formula & symmetry & theory & F$_{vib}$(50 K) [meV/atom] & F$_{vib}$(100 K) [meV/atom] & F$_{vib}$(200 K) [meV/atom] & F$_{vib}$(298 K) [meV/atom] & F$_{vib}$(600 K) [meV/atom] & F$_{vib}$(1000 K) [meV/atom] \\
\hline
W3MoSe6S2 & P3m1 & r2SCAN+rVV10 & 40 & 37 & 23 & -1 & -118 & -330 \\
zinc metavanadate (ZnV$_{2}$O$_{6}$) & No. 2 & DFT-r2SCAN & 74 & 73 & 65 & 50 & -31 & -193 \\
SrCaTe$_{2}$ & No. 166 & r2SCAN+rVV10 & 20 & 13 & -14 & -53 & -216 & -492 \\
Sc2Te3 & Immm & r2SCAN+rVV10 & 23 & 17 & -7 & -44 & -199 & -464 \\
nickel sulfate (NiSO$_{4}$) & No. 63 & r2SCAN+U & 95 & 94 & 87 & 74 & 5 & -139 \\
inverse spinel nickel ferrite & No. 74 & r2SCAN+U & 67 & 67 & 60 & 45 & -34 & -195 \\
PS$_{2}$ & No. 5 & r2SCAN+rVV10 & 48 & 44 & 29 & 5 & -108 & -316 \\
Li$_{3}$RhH$_{4}$ & No. 63 & DFT-r2SCAN & 126 & 125 & 119 & 107 & 45 & -85 \\